Computed values

- gaseous AlHF, name: fluorohydridoaluminium: CCSD(T)//ωB97X-D3(BJ) IE_ad 7.71 eV
- gaseous OsO, name: osmium monoxide: PBE0-D3(BJ)//ωB97X-D3(BJ) (remark: not checked against measurements; a ground state's spin is unsure; lacks the spin-orbit correction) IE_ad 8.65 eV, vertical electron affinity (VEA) 1.53 eV, EA (adiabatic) 2.04 eV
- gaseous W(NtBu)2(NMe2)2, name: bis(tert-butylimido)bis(dimethylamido)tungsten (BTBMW): B2GP-PLYP-D3(BJ)//ωB97X-D3(BJ) (remark: not checked against measurements) IE_ad 7.11 eV, EA (adiabatic) -0.22 eV, VDE of the anion 0.79 eV
- gaseous CH3CH2S: ωB97M-V//ωB97X-D3(BJ) (remark: not checked against measurements) adiabatic ionisation potential (AIP) for forming the rearranged cation 7.13 eV